First-principles data

amorphous-phase La$_2$Si$_2$O$_7$, reaction La-O + HF → La-F + H-O of one molecule with one La-O bond, one site picked for a low TS, d(La–O) = 2.38 Å, CN(attacked La) = 6 O, CN(leaving O) = 1 Si + 2 La, angles to the bond at O = 105°, 138° | r2SCAN on r2SCAN+rVV10 geometries (remark: the same calculation in r2SCAN+rVV10 missed its lab check on reaction energies; a learned potential made the glass; other bonds change too; the search is unsure in glasses with a metal; the molecule falls apart with no barrier; the attacked bond doesn't fully break) | reaction energy (from the free gas and the empty glass, negative if favourable): -1.69 eV